## ScZr3C3Br2 in P2/m
DFT-r2SCAN results
density: 5.56 g/cm³
energy above competing phases: -1 meV/atom
cohesive energy: 6.46 eV/atom
states at Fermi level: 0.11 per eV per atom

## Na₄Pt₆Ga₇ in Im3̄m
DFT-r2SCAN results
density: 10.11 g/cm³
cohesive energy: 3.81 eV/atom
states at Fermi level: 0.396 per eV per atom

## Cs3K3Ba4Ta2O12 in C2/m
r2SCAN+rVV10 results
density: 5.96 g/cm³
energy above competing phases: 19 meV/atom
cohesive energy: 5.29 eV/atom

## HfTiNb₂C₄ in Cmmm
DFT-r2SCAN results
density: 8.48 g/cm³
energy above competing phases: 17 meV/atom
cohesive energy: 7.64 eV/atom
states at Fermi level: 0.29 per eV per atom

## CaBi₂Se₄ in R3̄m
r2SCAN+rVV10 results
density: 6.48 g/cm³
energy above competing phases: 18 meV/atom
cohesive energy: 3.54 eV/atom

## TiV₉O₂₅ in P1
r2SCAN+U results
density: 3.30 g/cm³
energy above competing phases: 31 meV/atom

## A15 Zr₃Au
LAK results
density: 8.89 g/cm³
states at Fermi level: 0.98 per eV per atom

## Ta₂PtSe₇ in C2/m
r2SCAN+rVV10 results
density: 8.23 g/cm³
energy above competing phases: 4 meV/atom
cohesive energy: 4.89 eV/atom
states at Fermi level: 0.10 per eV per atom

## Co2Ni2Ga in I4/mmm
DFT-r2SCAN results
density: 8.94 g/cm³
cohesive energy: 4.44 eV/atom
states at Fermi level: 0.488 per eV per atom

## Sc3Zr2Sn3 in P63/mcm
DFT-r2SCAN results
density: 5.99 g/cm³
energy above competing phases: 22 meV/atom
cohesive energy: 4.84 eV/atom
states at Fermi level: 0.82 per eV per atom

## LaYbYHfSe₆ in R3
DFT-r2SCAN results
density: 6.14 g/cm³
energy above competing phases: 84 meV/atom
cohesive energy: 5.14 eV/atom

## corundum-type cobalt(III) oxide
r2SCAN+U results
density: 6.49 g/cm³
energy above competing phases: 44 meV/atom
measured: Co2O3 (phase not stated): density 5.18 g/cm³ (288 to 298 K)

## Sr₇Ru₂O₁₂ in Pbam
DFT-r2SCAN results
density: 5.33 g/cm³
cohesive energy: 5.30 eV/atom

## NaP₃H₂ in Cc
DFT-r2SCAN results
density: 1.63 g/cm³
energy above competing phases: 45 meV/atom
cohesive energy: 2.85 eV/atom

## Dy2Ru2O7 in Fd-3m
DFT-r2SCAN results
density: 8.15 g/cm³
energy above competing phases: -18 meV/atom

## CdZnGe₂P₄ in I4̄
DFT-r2SCAN results
density: 4.38 g/cm³
energy above competing phases: 12 meV/atom
cohesive energy: 3.20 eV/atom

## Ca₄LaIr₂ICl in I4/mcm
DFT-r2SCAN results
density: 5.64 g/cm³
cohesive energy: 4.25 eV/atom
states at Fermi level: 0.41 per eV per atom

## Sr₁₆Ti₁₅PoO₄₈ in R3̄
DFT-HSE06 results
density: 5.34 g/cm³
energy above competing phases: 21 meV/atom

## Nd₃₂RhBi₁₅Sb₁₆ in Pm3̄m
DFT-r2SCAN results
density: 7.63 g/cm³
energy above competing phases: 26 meV/atom
states at Fermi level: 0.07 per eV per atom

## BaNb₃O₆ in P6₃/mcm
DFT-r2SCAN results
density: 5.65 g/cm³
energy above competing phases: 22 meV/atom
cohesive energy: 6.70 eV/atom
states at Fermi level: 0.18 per eV per atom

## tetragonal perovskite strontium hafnate
DFT-r2SCAN results
density: 7.63 g/cm³
energy above competing phases: 7 meV/atom
cohesive energy: 6.98 eV/atom
measured: SrHfO3 (orthorhombic perovskite, Pnma): density 7.6 g/cm³

## Ca₅V₂O₁₀ in P2₁/c
r2SCAN+U results
density: 2.99 g/cm³
energy above competing phases: 69 meV/atom

## Mg2SiSe4 in I-4
r2SCAN+rVV10 results
density: 3.70 g/cm³
energy above competing phases: 72 meV/atom
cohesive energy: 3.76 eV/atom

## KIr₂Sb₂ in P4/nmm
r2SCAN+rVV10 results
density: 10.12 g/cm³
cohesive energy: 4.54 eV/atom
states at Fermi level: 0.503 per eV per atom